Computed values

tetradymite-type Sb2Te2Se by r2SCAN+rVV10 -> enthalpy of formation -0.20 eV atom⁻¹
TlBiS2 [R-3m] by HSE06 hybrid DFT -> calculated band gap 0.93 eV; vs experiment: band gap 0.4 eV